Relaxed structures from a DFT study of an adatom of Ti on free-standing monolayer MoS2 (2H) under 2% biaxial tension

They can include metastable forms and reference structures, such as a clean host or a free molecule. Learned potentials proposed many of the starting structures, and made any amorphous part.

A slab (Mo36S72Ti, charge +2, net moment 2 μB), relaxed in HSE06:
109
Lattice="19.28 0 0 -9.64 16.697 0 0 0 19" pbc="T T F"
S 0 1.864 7.239
S 3.22 1.859 7.215
S 6.428 1.86 7.194
S 9.64 1.859 7.184
S 12.852 1.86 7.195
S 16.06 1.859 7.215
S -1.614 4.632 7.207
S 1.614 4.632 7.206
S 4.825 4.637 7.194
S 8.035 4.639 7.184
S 11.245 4.639 7.184
S 14.455 4.637 7.195
S -3.217 7.418 7.186
S 0 7.413 7.189
S 3.217 7.418 7.186
S 6.43 7.419 7.184
S 9.64 7.419 7.184
S 12.85 7.419 7.184
S -4.824 10.202 7.186
S -1.609 10.202 7.182
S 1.609 10.202 7.181
S 4.824 10.202 7.186
S 8.037 10.2 7.195
S 11.243 10.2 7.195
S -6.436 12.983 7.207
S -3.22 12.99 7.189
S 0 12.989 7.181
S 3.22 12.99 7.189
S 6.435 12.983 7.207
S 9.64 12.978 7.216
S -8.026 15.765 7.239
S -4.822 15.778 7.207
S -1.607 15.773 7.186
S 1.607 15.773 7.186
S 4.822 15.778 7.207
S 8.026 15.765 7.239
Mo 6.436 0.004 8.725
Mo 9.64 0.003 8.714
Mo 12.844 0.004 8.725
Mo 4.832 2.789 8.736
Mo 8.038 2.787 8.717
Mo 11.242 2.787 8.717
Mo 14.448 2.789 8.736
Mo 0 5.565 8.729
Mo 3.221 5.571 8.725
Mo 6.432 5.567 8.717
Mo 9.64 5.565 8.714
Mo 12.848 5.567 8.717
Mo 16.059 5.571 8.725
Mo -1.608 8.348 8.713
Mo 1.608 8.348 8.713
Mo 4.823 8.347 8.714
Mo 8.035 8.342 8.717
Mo 11.245 8.343 8.717
Mo 14.457 8.347 8.714
Mo -3.215 11.13 8.713
Mo 0 11.131 8.709
Mo 3.214 11.13 8.713
Mo 6.425 11.121 8.725
Mo 9.64 11.118 8.736
Mo 12.854 11.121 8.725
Mo -4.821 13.914 8.729
Mo -1.606 13.916 8.713
Mo 1.606 13.916 8.713
Mo 4.82 13.914 8.729
Mo 0 0 8.751
Mo 3.234 0.015 8.757
Mo 16.046 0.015 8.757
Mo 1.63 2.793 8.756
Mo 17.65 2.793 8.756
Mo 8.036 13.888 8.756
Mo 11.244 13.888 8.757
S 9.64 1.857 10.246
S 8.039 4.641 10.246
S 11.241 4.641 10.246
S -3.217 7.43 10.247
S 0 7.429 10.246
S 3.217 7.43 10.246
S 6.428 7.42 10.246
S 9.64 7.414 10.246
S 12.851 7.42 10.246
S -4.814 10.196 10.247
S -1.605 10.204 10.24
S 1.605 10.204 10.24
S 4.814 10.196 10.246
S -3.206 12.982 10.246
S 0 12.985 10.24
S 3.206 12.982 10.246
S -1.597 15.768 10.246
S 1.597 15.768 10.246
S 0 1.888 10.275
S 3.244 1.873 10.279
S 6.446 1.86 10.255
S 12.834 1.86 10.255
S 16.035 1.873 10.279
S -1.621 4.666 10.263
S 1.62 4.666 10.262
S 4.834 4.653 10.255
S 14.446 4.653 10.255
S 8.028 10.184 10.255
S 11.252 10.184 10.255
S -6.409 12.96 10.263
S 6.409 12.96 10.263
S 9.64 12.95 10.279
S -8.005 15.753 10.275
S -4.788 15.767 10.263
S 4.788 15.767 10.262
S 8.004 15.752 10.275
Ti 0 0.001 11.819

A slab (Mo36S72Ti, charge +1, net moment 3 μB), relaxed in HSE06:
109
Lattice="19.28 0 0 -9.64 16.697 0 0 0 19" pbc="T T F"
S 3.224 1.862 7.232
S 6.429 1.858 7.212
S 9.64 1.858 7.2
S 12.852 1.858 7.212
S 16.058 1.861 7.232
S -1.612 4.633 7.225
S 1.614 4.633 7.225
S 4.824 4.639 7.212
S 8.035 4.639 7.199
S 11.246 4.638 7.199
S 14.457 4.638 7.212
S -3.215 7.421 7.201
S 0.001 7.415 7.206
S 3.216 7.421 7.201
S 6.43 7.419 7.2
S 9.641 7.419 7.199
S 12.851 7.419 7.2
S -4.82 10.202 7.201
S -1.607 10.203 7.197
S 1.608 10.203 7.197
S 4.821 10.202 7.201
S 8.035 10.2 7.211
S 11.246 10.2 7.211
S -6.434 12.985 7.225
S -3.218 12.99 7.207
S 0.001 12.988 7.197
S 3.219 12.99 7.206
S 6.435 12.984 7.225
S 9.641 12.975 7.231
S -4.822 15.778 7.226
S -1.606 15.771 7.202
S 1.606 15.771 7.202
S 4.823 15.778 7.226
S 0.001 1.847 7.284
S -8.042 15.775 7.285
S 8.042 15.773 7.284
Mo 6.44 0 8.741
Mo 9.64 0.002 8.729
Mo 12.841 0 8.741
Mo 8.039 2.787 8.732
Mo 11.242 2.787 8.732
Mo -3.22 5.577 8.74
Mo 0 5.569 8.747
Mo 3.22 5.578 8.74
Mo 6.433 5.568 8.731
Mo 9.64 5.566 8.727
Mo 12.848 5.568 8.731
Mo -4.821 8.348 8.728
Mo 4.822 8.348 8.728
Mo 8.035 8.342 8.731
Mo 11.247 8.342 8.731
Mo -1.608 8.351 8.728
Mo 1.609 8.351 8.728
Mo -6.42 11.12 8.739
Mo -3.212 11.129 8.728
Mo 0.001 11.132 8.724
Mo 3.213 11.129 8.728
Mo 6.421 11.12 8.739
Mo -4.817 13.913 8.748
Mo -1.603 13.915 8.729
Mo 1.605 13.914 8.729
Mo 4.818 13.912 8.747
Mo -0.001 0.002 8.828
Mo 3.248 0.03 8.774
Mo 16.034 0.028 8.774
Mo 1.649 2.8 8.774
Mo 4.833 2.791 8.752
Mo 14.448 2.79 8.752
Mo 17.633 2.799 8.774
Mo 9.641 11.116 8.751
Mo 8.041 13.869 8.773
Mo 11.239 13.87 8.773
S 0 1.923 10.31
S 3.254 1.879 10.301
S 6.449 1.859 10.268
S 9.64 1.857 10.259
S 12.832 1.859 10.268
S 16.028 1.878 10.3
S 8.039 4.641 10.259
S 11.242 4.641 10.259
S -1.622 4.671 10.279
S 1.622 4.671 10.279
S 4.834 4.656 10.268
S 14.447 4.655 10.268
S -3.216 7.433 10.261
S 0 7.434 10.261
S 3.217 7.433 10.261
S 6.428 7.421 10.258
S 9.641 7.415 10.258
S 12.853 7.42 10.258
S -4.811 10.195 10.261
S -1.604 10.205 10.255
S 1.605 10.205 10.255
S 4.812 10.195 10.261
S 8.026 10.183 10.267
S 11.255 10.183 10.267
S 9.64 12.94 10.3
S -6.406 12.957 10.278
S -3.202 12.98 10.261
S 0.001 12.984 10.255
S 3.203 12.98 10.261
S 6.407 12.957 10.278
S -7.974 15.736 10.313
S 7.976 15.735 10.31
S -4.785 15.767 10.279
S -1.595 15.766 10.262
S 1.596 15.766 10.262
S 4.785 15.766 10.279
Ti -0.002 0.002 11.803

A slab (Mo36S72Ti, charge +1, net moment 3 μB), relaxed in HSE06:
109
Lattice="19.28 0 0 -9.64 16.697 0 0 0 19" pbc="T T F"
S 9.641 1.853 7.348
S 8.032 4.639 7.348
S 11.249 4.639 7.349
S 3.209 1.859 7.395
S 6.426 1.855 7.36
S 12.855 1.854 7.36
S 16.073 1.859 7.395
S -1.602 4.625 7.388
S 1.603 4.625 7.389
S 4.816 4.641 7.362
S 14.464 4.641 7.362
S -3.211 7.422 7.37
S 0 7.416 7.375
S 3.212 7.421 7.37
S 6.423 7.423 7.362
S 9.64 7.422 7.36
S 12.858 7.423 7.362
S -4.829 10.213 7.389
S -1.61 10.205 7.375
S 1.61 10.205 7.375
S 4.829 10.213 7.389
S 8.028 10.206 7.395
S 11.252 10.206 7.395
S -3.226 12.989 7.389
S 0 12.984 7.37
S 3.227 12.989 7.388
S -4.819 15.763 7.395
S -1.606 15.764 7.362
S 1.607 15.764 7.362
S 4.82 15.763 7.395
S 0.001 1.816 7.458
S -6.46 13.005 7.459
S 6.46 13.005 7.458
S 9.641 13.006 7.511
S -8.05 15.758 7.511
S 8.051 15.758 7.51
Mo 3.261 0.027 8.94
Mo 6.444 0.004 8.899
Mo 9.641 0.001 8.884
Mo 12.838 0.004 8.899
Mo 16.02 0.027 8.94
Mo -1.613 2.791 8.942
Mo 1.615 2.791 8.942
Mo 4.832 2.794 8.899
Mo 8.038 2.785 8.879
Mo 11.243 2.785 8.879
Mo 14.449 2.795 8.899
Mo -3.215 5.568 8.901
Mo 0 5.567 8.912
Mo 3.216 5.568 8.901
Mo 6.429 5.564 8.884
Mo 9.64 5.561 8.879
Mo 12.852 5.565 8.884
Mo -4.818 8.345 8.901
Mo -1.606 8.348 8.901
Mo 1.607 8.348 8.901
Mo 4.819 8.344 8.901
Mo 8.029 8.332 8.9
Mo 11.251 8.332 8.9
Mo -3.211 11.13 8.912
Mo 0 11.131 8.901
Mo 3.211 11.13 8.912
Mo 6.423 11.12 8.943
Mo 9.64 11.077 8.941
Mo 12.857 11.12 8.943
Mo -4.808 13.916 8.943
Mo -1.602 13.915 8.901
Mo 1.603 13.915 8.9
Mo 4.809 13.916 8.942
Mo 0.001 0.007 9.044
Mo -8.026 13.91 9.046
Mo 8.027 13.91 9.045
S 6.448 1.867 10.419
S 9.641 1.86 10.408
S 12.833 1.867 10.419
S 4.833 4.649 10.423
S 8.038 4.635 10.408
S 11.243 4.635 10.408
S 14.448 4.649 10.423
S -1.615 4.661 10.446
S 1.615 4.661 10.446
S -3.213 7.42 10.429
S 0 7.427 10.433
S 3.214 7.42 10.429
S 6.424 7.404 10.423
S 9.64 7.397 10.42
S 12.857 7.404 10.423
S -4.803 10.185 10.446
S -1.601 10.2 10.433
S 1.602 10.2 10.433
S 4.804 10.184 10.446
S -3.188 12.982 10.446
S 0.001 12.986 10.429
S 3.189 12.981 10.446
S -1.59 15.775 10.423
S 1.591 15.775 10.423
S 0.001 1.915 10.499
S 3.257 1.897 10.456
S 16.024 1.897 10.456
S 8.019 10.145 10.456
S 11.261 10.145 10.456
S -6.374 12.956 10.5
S 6.375 12.956 10.499
S -4.761 15.786 10.456
S 4.763 15.785 10.455
S 9.64 12.815 10.592
S -7.884 15.855 10.592
S 7.885 15.855 10.591
Ti 9.64 14.843 11.652

A slab (Mo36S72Ti, charge +1, net moment 1 μB), relaxed in HSE06:
109
Lattice="19.28 0 0 -9.64 16.697 0 0 0 19" pbc="T T F"
S 3.228 1.864 7.239
S 6.433 1.858 7.226
S 9.64 1.859 7.216
S 12.848 1.858 7.226
S 16.052 1.864 7.239
S -1.616 4.641 7.234
S 1.617 4.641 7.234
S 4.826 4.642 7.226
S 8.035 4.639 7.215
S 11.245 4.639 7.215
S 14.454 4.641 7.226
S -3.215 7.424 7.215
S 0 7.419 7.22
S 3.216 7.424 7.215
S 6.43 7.419 7.216
S 9.64 7.418 7.215
S 12.85 7.419 7.216
S -4.818 10.2 7.215
S -1.607 10.203 7.212
S 1.607 10.203 7.212
S 4.818 10.2 7.215
S 8.033 10.197 7.226
S 11.247 10.197 7.226
S -6.429 12.977 7.234
S -3.215 12.988 7.22
S 0 12.987 7.212
S 3.215 12.988 7.22
S 6.429 12.976 7.234
S 9.64 12.969 7.239
S -4.813 15.776 7.234
S -1.603 15.77 7.215
S 1.603 15.77 7.215
S 4.813 15.776 7.234
S 0 1.87 7.276
S -8.021 15.762 7.276
S 8.021 15.761 7.276
Mo 9.64 0.001 8.744
Mo 8.039 2.787 8.747
Mo 11.241 2.787 8.747
Mo 6.434 5.568 8.747
Mo 9.64 5.566 8.744
Mo 12.846 5.568 8.747
Mo -4.821 8.348 8.744
Mo 4.821 8.348 8.744
Mo 8.034 8.341 8.747
Mo 11.246 8.341 8.747
Mo -1.609 8.352 8.743
Mo 1.609 8.352 8.743
Mo -3.211 11.128 8.743
Mo 0 11.131 8.74
Mo 3.211 11.128 8.743
Mo -1.602 13.914 8.743
Mo 1.603 13.914 8.743
Mo -0.001 0.001 8.784
Mo 3.256 0.028 8.778
Mo 6.444 -0.001 8.753
Mo 12.837 -0.001 8.753
Mo 16.025 0.027 8.778
Mo 1.652 2.806 8.778
Mo 4.835 2.791 8.763
Mo 14.446 2.791 8.763
Mo 17.629 2.806 8.778
Mo -3.221 5.581 8.753
Mo 0 5.571 8.757
Mo 3.221 5.581 8.753
Mo -6.417 11.117 8.753
Mo 6.417 11.117 8.753
Mo 9.64 11.114 8.763
Mo -4.815 13.912 8.757
Mo 4.816 13.911 8.757
Mo 8.036 13.863 8.778
Mo 11.244 13.863 8.778
S 0 1.906 10.288
S 3.251 1.877 10.304
S 6.449 1.858 10.28
S 9.64 1.857 10.274
S 12.832 1.858 10.28
S 16.029 1.877 10.304
S 8.038 4.641 10.275
S 11.242 4.641 10.275
S -1.623 4.671 10.287
S 1.623 4.671 10.287
S 4.833 4.656 10.28
S 14.447 4.656 10.28
S -3.216 7.434 10.276
S 0 7.433 10.273
S 3.216 7.434 10.276
S 6.428 7.42 10.274
S 9.64 7.415 10.275
S 12.852 7.42 10.274
S -4.81 10.195 10.276
S -1.604 10.205 10.27
S 1.604 10.205 10.27
S 4.81 10.195 10.276
S 8.025 10.183 10.28
S 11.256 10.183 10.28
S 9.64 12.943 10.304
S -6.406 12.956 10.287
S -3.203 12.981 10.273
S 0 12.984 10.27
S 3.203 12.98 10.274
S 6.406 12.956 10.287
S -7.99 15.744 10.289
S 7.99 15.744 10.288
S -4.784 15.767 10.287
S -1.594 15.765 10.276
S 1.594 15.765 10.276
S 4.784 15.767 10.287
Ti 0 0 11.788

A slab (Mo36S72Ti, charge +1, net moment 1 μB), relaxed in HSE06:
109
Lattice="19.28 0 0 -9.64 16.697 0 0 0 19" pbc="T T F"
S 3.228 1.864 7.237
S 6.433 1.858 7.225
S 9.64 1.859 7.215
S 12.847 1.858 7.225
S 16.051 1.864 7.237
S -1.617 4.642 7.233
S 1.616 4.642 7.232
S 4.826 4.642 7.224
S 8.035 4.639 7.215
S 11.244 4.639 7.215
S 14.454 4.642 7.224
S -3.215 7.425 7.215
S 0 7.419 7.22
S 3.215 7.425 7.214
S 6.429 7.419 7.215
S 9.64 7.418 7.215
S 12.85 7.419 7.215
S -4.818 10.201 7.215
S -1.607 10.204 7.212
S 1.606 10.204 7.212
S 4.817 10.2 7.214
S 8.032 10.196 7.224
S 11.247 10.197 7.225
S -6.429 12.977 7.233
S -3.216 12.988 7.22
S -0.001 12.987 7.212
S 3.214 12.988 7.22
S 6.428 12.976 7.232
S 9.639 12.969 7.237
S -4.813 15.777 7.233
S -1.603 15.77 7.215
S 1.602 15.769 7.215
S 4.812 15.776 7.233
S 0 1.871 7.273
S -8.022 15.763 7.274
S 8.02 15.762 7.274
Mo 9.64 0.001 8.744
Mo 8.039 2.788 8.746
Mo 11.24 2.788 8.746
Mo 6.434 5.569 8.746
Mo 9.64 5.566 8.744
Mo 12.846 5.569 8.746
Mo -4.821 8.348 8.744
Mo 4.821 8.348 8.744
Mo 8.034 8.341 8.746
Mo 11.246 8.341 8.746
Mo -1.609 8.352 8.743
Mo 1.608 8.352 8.743
Mo -3.211 11.128 8.743
Mo 0 11.132 8.74
Mo 3.211 11.128 8.743
Mo -1.603 13.914 8.743
Mo 1.602 13.914 8.743
Mo -0.001 0.001 8.783
Mo 3.255 0.028 8.776
Mo 6.443 -0.001 8.752
Mo 12.836 -0.001 8.752
Mo 16.024 0.028 8.776
Mo 1.652 2.807 8.775
Mo 4.835 2.792 8.761
Mo 14.445 2.792 8.761
Mo 17.628 2.806 8.775
Mo -3.221 5.581 8.751
Mo 0 5.571 8.755
Mo 3.221 5.581 8.751
Mo -6.418 11.117 8.752
Mo 6.417 11.117 8.751
Mo 9.64 11.114 8.761
Mo -4.817 13.912 8.756
Mo 4.816 13.912 8.756
Mo 8.035 13.862 8.775
Mo 11.243 13.863 8.775
S -0.001 1.907 10.287
S 3.251 1.878 10.302
S 6.448 1.858 10.279
S 9.64 1.857 10.274
S 12.832 1.858 10.279
S 16.029 1.877 10.302
S 8.038 4.641 10.274
S 11.242 4.641 10.274
S -1.623 4.671 10.285
S 1.623 4.671 10.285
S 4.833 4.656 10.279
S 14.447 4.656 10.279
S -3.216 7.434 10.275
S 0 7.432 10.273
S 3.216 7.434 10.275
S 6.428 7.42 10.273
S 9.64 7.415 10.274
S 12.852 7.42 10.273
S -4.811 10.196 10.275
S -1.605 10.205 10.27
S 1.604 10.205 10.27
S 4.81 10.195 10.275
S 8.024 10.183 10.279
S 11.255 10.184 10.279
S 9.639 12.942 10.302
S -6.408 12.957 10.285
S -3.204 12.981 10.273
S 0 12.984 10.271
S 3.203 12.981 10.273
S 6.406 12.956 10.285
S -7.99 15.744 10.288
S 7.989 15.743 10.287
S -4.785 15.768 10.286
S -1.595 15.766 10.275
S 1.594 15.766 10.275
S 4.784 15.767 10.285
Ti -0.002 0.001 11.788

A slab (Mo36S72Ti), relaxed in HSE06:
109
Lattice="19.28 0 0 -9.64 16.697 0 0 0 19" pbc="T T F"
S 16.015 1.836 7.272
S 6.409 1.857 7.324
S 9.631 1.856 7.299
S 12.844 1.864 7.297
S 4.803 4.628 7.336
S 8.023 4.636 7.305
S 11.239 4.638 7.293
S 14.455 4.634 7.295
S -1.569 4.692 7.29
S -3.209 7.433 7.292
S 0.01 7.416 7.322
S 3.206 7.404 7.324
S 6.42 7.412 7.305
S 9.635 7.418 7.292
S 12.853 7.421 7.289
S -4.816 10.206 7.29
S -1.602 10.206 7.296
S 1.607 10.199 7.304
S 4.816 10.195 7.299
S 8.029 10.197 7.293
S 11.247 10.202 7.289
S -6.414 12.984 7.292
S -3.209 12.989 7.296
S 0.001 12.987 7.296
S 3.211 12.981 7.294
S 6.43 12.973 7.297
S 9.634 12.984 7.294
S 7.991 15.734 7.272
S -7.968 15.774 7.29
S -4.819 15.78 7.323
S -1.61 15.772 7.304
S 1.601 15.77 7.295
S 4.807 15.762 7.29
S 0.046 1.881 7.439
S 3.135 1.89 7.446
S 1.598 4.552 7.446
Mo 9.64 0 8.828
Mo 12.847 0.001 8.822
Mo 8.035 2.782 8.835
Mo 11.238 2.784 8.825
Mo 14.443 2.788 8.832
Mo 17.588 2.797 8.764
Mo -3.217 5.576 8.814
Mo 6.427 5.565 8.843
Mo 9.638 5.566 8.824
Mo 12.848 5.568 8.819
Mo 4.82 8.35 8.835
Mo 8.033 8.346 8.824
Mo 11.245 8.347 8.816
Mo -4.82 8.352 8.818
Mo -1.608 8.358 8.831
Mo 1.606 8.358 8.846
Mo -6.424 11.129 8.818
Mo -3.211 11.133 8.822
Mo 0.002 11.135 8.827
Mo 3.213 11.131 8.827
Mo 6.424 11.122 8.825
Mo 9.639 11.125 8.818
Mo -8.026 13.905 8.814
Mo -4.812 13.908 8.831
Mo -1.602 13.913 8.827
Mo 1.607 13.914 8.823
Mo 4.817 13.908 8.822
Mo 8.03 13.896 8.832
Mo 9.61 16.616 8.764
Mo -3.205 16.691 8.846
Mo 6.407 16.685 8.814
Mo 4.835 2.786 8.88
Mo -0.002 5.592 8.882
Mo 3.223 5.577 8.88
Mo -6.405 16.682 8.883
Mo 1.576 2.765 9.105
S -1.627 4.619 10.347
S 14.453 4.656 10.345
S 9.642 7.422 10.349
S 12.851 7.424 10.344
S -4.82 10.204 10.347
S 11.248 10.199 10.344
S 9.652 12.971 10.345
S -8.059 15.761 10.347
S 4.809 15.763 10.345
S 3.324 1.802 10.441
S 6.456 1.847 10.382
S 16.055 1.84 10.388
S 9.641 1.854 10.358
S 12.835 1.856 10.352
S 8.042 4.64 10.361
S 11.244 4.642 10.351
S 4.842 4.651 10.4
S 1.616 4.76 10.441
S -3.22 7.424 10.35
S 6.433 7.427 10.361
S -0.011 7.46 10.384
S 3.221 7.45 10.382
S -1.609 10.213 10.355
S 1.607 10.218 10.362
S 4.82 10.205 10.358
S 8.036 10.199 10.35
S -6.427 12.979 10.35
S -3.206 12.979 10.355
S 0.004 12.989 10.354
S 3.213 12.987 10.352
S 6.419 12.97 10.352
S -4.791 15.74 10.384
S -1.594 15.762 10.363
S 1.607 15.768 10.352
S 8.014 15.766 10.388
Ti 18.451 1.376 10.808
S 0.827 2.333 11.728

A slab (Mo36S72Ti, charge -1, net moment 1 μB), relaxed in r2SCAN+rVV10:
109
Lattice="19.4144 0 0 -9.7072 16.8134 0 0 0 19" pbc="T T F"
S 16.129 1.848 7.255
S 6.452 1.869 7.311
S 9.696 1.867 7.286
S 12.931 1.874 7.281
S -1.582 4.726 7.27
S 4.835 4.659 7.324
S 8.078 4.667 7.293
S 11.317 4.671 7.281
S 14.556 4.666 7.28
S -3.233 7.485 7.28
S 0.009 7.469 7.309
S 3.227 7.454 7.312
S 6.464 7.464 7.293
S 9.702 7.468 7.28
S 12.943 7.473 7.277
S -4.851 10.275 7.279
S -1.613 10.276 7.284
S 1.617 10.27 7.292
S 4.848 10.265 7.287
S 8.087 10.266 7.281
S 11.326 10.274 7.277
S -6.458 13.072 7.28
S -3.232 13.079 7.284
S -0.001 13.076 7.284
S 3.232 13.069 7.282
S 6.471 13.062 7.28
S 9.701 13.074 7.279
S 8.048 15.844 7.255
S -8.022 15.881 7.269
S -4.852 15.888 7.309
S -1.622 15.88 7.292
S 1.61 15.879 7.282
S 4.836 15.868 7.275
S 0.043 1.892 7.415
S 3.157 1.901 7.43
S 1.608 4.585 7.43
Mo 17.715 2.821 8.748
Mo 9.683 16.732 8.747
Mo 12.934 0.001 8.813
Mo 8.089 2.801 8.829
Mo 11.317 2.803 8.818
Mo 14.54 2.804 8.819
Mo -3.236 5.614 8.805
Mo 6.47 5.603 8.837
Mo 9.704 5.604 8.818
Mo 12.939 5.606 8.811
Mo -4.854 8.409 8.813
Mo -1.62 8.416 8.825
Mo 1.617 8.415 8.839
Mo 4.853 8.406 8.829
Mo 8.088 8.403 8.818
Mo 11.323 8.405 8.811
Mo -6.469 11.206 8.813
Mo -3.234 11.209 8.816
Mo 0 11.211 8.821
Mo 3.234 11.208 8.821
Mo 6.469 11.2 8.818
Mo 9.707 11.203 8.811
Mo -8.081 14.005 8.804
Mo -4.846 14.003 8.824
Mo -1.615 14.009 8.821
Mo 1.616 14.01 8.816
Mo 4.851 14.002 8.812
Mo 8.081 13.991 8.819
Mo -3.229 16.808 8.839
Mo -0.001 16.811 8.821
Mo 6.452 16.801 8.8
Mo 4.868 2.804 8.872
Mo -0.005 5.63 8.872
Mo 3.245 5.615 8.873
Mo -6.451 16.795 8.872
Mo 1.575 2.777 9.094
S 12.926 1.868 10.349
S -1.631 4.646 10.343
S 11.324 4.675 10.349
S 14.556 4.682 10.34
S -3.241 7.473 10.35
S 9.708 7.473 10.349
S 12.941 7.474 10.344
S -4.854 10.274 10.348
S 8.093 10.27 10.349
S 11.326 10.272 10.344
S -6.473 13.071 10.349
S 6.464 13.061 10.349
S 9.715 13.066 10.339
S -8.117 15.879 10.342
S 4.843 15.872 10.338
S 3.339 1.815 10.437
S 6.499 1.86 10.381
S 9.707 1.866 10.356
S 16.171 1.852 10.383
S 4.871 4.68 10.399
S 8.097 4.671 10.361
S 1.625 4.785 10.437
S -0.012 7.509 10.382
S 3.243 7.5 10.381
S 6.477 7.478 10.361
S -1.621 10.283 10.356
S 1.617 10.289 10.362
S 4.852 10.275 10.356
S -3.23 13.07 10.355
S 0.002 13.078 10.354
S 3.236 13.076 10.35
S -4.828 15.849 10.382
S -1.606 15.871 10.362
S 1.618 15.879 10.35
S 8.073 15.879 10.383
Ti 18.567 1.377 10.789
S 0.808 2.335 11.745

A slab (Mo36S72Ti, charge -1, net moment 3 μB), relaxed in r2SCAN+rVV10:
109
Lattice="19.4144 0 0 -9.7072 16.8134 0 0 0 19" pbc="T T F"
S 3.234 1.884 7.439
S 6.472 1.868 7.411
S 9.712 1.866 7.405
S 12.949 1.866 7.419
S -1.614 4.663 7.441
S 1.614 4.666 7.436
S 4.852 4.677 7.414
S 8.09 4.671 7.403
S 11.33 4.669 7.407
S 14.57 4.672 7.421
S -3.233 7.474 7.426
S 0 7.472 7.428
S 3.231 7.477 7.422
S 6.466 7.474 7.415
S 9.709 7.472 7.414
S 12.95 7.473 7.42
S -4.861 10.281 7.439
S -1.623 10.277 7.429
S 1.618 10.277 7.428
S 4.86 10.282 7.439
S 8.085 10.276 7.446
S 11.332 10.271 7.449
S -3.251 13.078 7.435
S -0.002 13.074 7.423
S 3.245 13.079 7.441
S -4.851 15.877 7.442
S -1.616 15.875 7.415
S 1.621 15.872 7.419
S 0.003 1.84 7.496
S 16.187 1.866 7.453
S -6.516 13.089 7.501
S 6.498 13.089 7.503
S -8.083 15.896 7.522
S 4.862 15.874 7.454
S 9.711 13.084 7.557
S 8.106 15.866 7.56
Mo 9.709 0.001 8.945
Mo 8.095 2.804 8.938
Mo 11.324 2.803 8.942
Mo 6.474 5.604 8.942
Mo 9.708 5.598 8.94
Mo 12.944 5.602 8.947
Mo 3.282 0.044 8.988
Mo 6.488 0.005 8.953
Mo 12.931 0.002 8.962
Mo 16.136 0.027 9.008
Mo -1.623 2.816 8.996
Mo 1.63 2.819 8.99
Mo 4.867 2.818 8.954
Mo 14.555 2.813 8.963
Mo -3.234 5.61 8.962
Mo 0.001 5.611 8.968
Mo 3.238 5.611 8.957
Mo -4.848 8.406 8.962
Mo -1.617 8.408 8.961
Mo 1.616 8.408 8.959
Mo 4.85 8.403 8.958
Mo 8.085 8.39 8.957
Mo 11.329 8.388 8.96
Mo 9.71 11.14 8.996
Mo -3.236 11.207 8.968
Mo -0.002 11.209 8.96
Mo 3.231 11.205 8.969
Mo 6.465 11.192 8.997
Mo 12.946 11.183 8.996
Mo -4.845 14.014 8.987
Mo -1.618 14.011 8.957
Mo 1.612 14.008 8.96
Mo 4.838 14.011 8.998
Mo -8.106 14.066 9.047
Mo 0.028 0.001 9.068
Mo 8.087 13.995 9.082
S 0.007 1.913 10.541
S 3.275 1.917 10.514
S 6.49 1.878 10.481
S 9.708 1.871 10.474
S 12.927 1.878 10.487
S 16.147 1.91 10.522
S -1.621 4.695 10.51
S 1.626 4.694 10.506
S 4.866 4.684 10.484
S 8.092 4.668 10.473
S 11.322 4.666 10.476
S 14.554 4.681 10.491
S 9.707 7.449 10.485
S -3.233 7.474 10.497
S 0.001 7.48 10.497
S 3.234 7.474 10.492
S 6.467 7.457 10.485
S 12.949 7.457 10.489
S 8.072 10.216 10.518
S 11.341 10.214 10.52
S -4.836 10.261 10.512
S -1.615 10.275 10.497
S 1.611 10.271 10.496
S 4.837 10.256 10.508
S 6.425 13.049 10.55
S -6.459 13.074 10.525
S -3.223 13.073 10.505
S -0.004 13.077 10.493
S 3.21 13.069 10.51
S -4.803 15.894 10.507
S -1.606 15.884 10.485
S 1.603 15.881 10.488
S 4.803 15.889 10.522
S 9.663 12.863 10.733
S -7.941 15.986 10.683
S 7.954 15.96 10.689
Ti 9.725 14.912 11.597
